Computed values

Calculations on SiBr adsorbed on Mo(321) with rev-vdW-DF2 yield a d_min(Si–Mo), adsorbate Si to surface Mo of 2.46 Å and a Si–Br bond length in the adsorbate of 2.26 Å.